Calculated properties

Si3H8* → SiH3SiH2* + SiH3* on tetragonal MoSi2(112) (Si-terminated) with 5.6 I/nm² preadsorbed (1.24 nm² cell) was studied in r2SCAN+rVV10//rev-vdW-DF2 (remark: the same calculation in rev-vdW-DF2 missed its lab check on clean surfaces' barriers; the surface itself rearranges; the barrier may be far too high, as the path may not begin at the reactant's lowest pose; the layer rearranges into a higher form than its reference, and a lower one may exist; the search may have missed a lower arrangement of the layer; only an estimate, as no saddle converged), where its activation energy (E_a) relative to the adsorbed reactant state equals 2.71 eV. Within r2SCAN+rVV10, the reaction GeH3SiH3(g) + H* → GeH3* + SiH4(g) (exchange with a surface group; the molecule's Ge atom gives one of its own H atoms to the leaving group, and takes the surface's) at a surface Si atom on H-passivated Si(110) (1.25 nm² cell) (remark: not checked against measurements; the saddle covers only part of the step) is found to have an E(TS) − E(adsorbed reactants) of 1.45 eV, an E_TS relative to the separated reactants of 1.22 eV, a reverse activation energy relative to the adsorbed products of 1.58 eV and an overall barrier height including desorption, max(E_j − E_i) over all states i and later states j of 1.45 eV.